Simulation summary

Q: What does r2SCAN give for sodium yttrium plutonium sulfide (Na2YPuS4) (space group P2/m)?
A: The average volume per atom is 23.3 Å³ per atom.

Q: What does r2SCAN give for Y3PdSn3 intermetallic (space group C2/m)?
A: The average volume per atom is 25.3 Å³ per atom.

Q: What does r2SCAN give for Ti6IrSn intermetallic (space group Amm2)?
A: The average volume per atom is 17.1 Å³ per atom.

Task: estimate the r2SCAN result for copper nickel sulfide (CuNi2S3) (space group Fdd2).
Answer: average volume per atom 16.6 Å³ per atom

Q: What does r2SCAN+rVV10 give for Ba2MgIn2P4 (space group C2/m)?
A: The average volume per atom is 25.6 Å³ per atom.

Task: estimate the r2SCAN+rVV10 result for BaZrAs2 (space group R-3m).
Answer: average volume per atom 26.7 Å³ per atom

Q: What does r2SCAN give for HfNiRhSn (space group F-43m)?
A: The average volume per atom is 16.1 Å³ per atom.

Q: What does r2SCAN+rVV10 give for C14H18CuIN4S2 (space group C2/c)?
A: The average volume per atom is 10.4 Å³ per atom.